Computed values

PBE predicts that the tantalum tungsten oxide TaWO4 (Cmmm) has a longest distance from Ta to its first shell of neighbours of 2.076 Å.